{"formula": "gaseous FeH⁺", "case": "quintet, cation of: iron monohydride", "xc": "ωB97X-D3(BJ)", "Fe-H distance [Å]": 1.571}